[HSE06] ordered Ba0.75Sr0.25O (space group Pm-3m, no. 221): magnetic moment per atom = 0.00 μB/atom
[r2SCAN] ThCd3 (space group P63/mmc, no. 194): magnetic moment per atom = 0.00 μB/atom
[r2SCAN+rVV10] NaCuAu (space group P4/nmm): magnetic moment per atom = 0.00 μB/atom
[r2SCAN] Co28Al (space group I-43m): magnetic moment per atom = 1.73 μB/atom
[r2SCAN] Ag2CdSiSe4 (space group Pmn21, no. 31): magnetic moment per atom = 0.00 μB/atom
[r2SCAN] Cu24Ti4OsMo3Se32 (space group I-42m) (remark: the magnetic order is undecided): magnetic moment per atom = 0.00 μB/atom
[r2SCAN] Nd2MgTiO6 (space group P21/c, no. 14) (remark: 4f moments left out): magnetic moment per atom = 0.00 μB/atom
[r2SCAN+rVV10] rock-salt GaTe: magnetic moment per atom = 0.00 μB/atom
[r2SCAN] CaTi2Rh3 (space group P4/mmm, no. 123): magnetic moment per atom = 0.00 μB/atom
[r2SCAN] Ba3Al2Si3 (space group Cmcm, no. 63): magnetic moment per atom = 0.00 μB/atom
[r2SCAN+rVV10] Y2GeO2 (space group I4/mmm, no. 139): magnetic moment per atom = 0.00 μB/atom
[r2SCAN] Ta5Pd2 (space group I4/mmm, no. 139): magnetic moment per atom = 0.00 μB/atom